DFT results

| Crystal | Space group | Functional | Remark | E_form [eV/atom] |
|---|---|---|---|---|
| Na2CdPbS2Se2 | Fmm2, No. 42 | r2SCAN+D3(BJ) | doubtful: it includes the strain energy of another functional's geometry | -0.77 |